{"compound": "tetragonal Mo1 Ni2 Ru2", "space_group": "I4mm", "system": "+3% shear deformation between [001] and [110]", "method": "HSE06", "computed energy gap [eV]": 0.0}
{"compound": "orthorhombic Be2 S1 Te3 Zn2", "space_group": "Pmm2", "method": "PBEsol", "static dielectric constant κ": 10}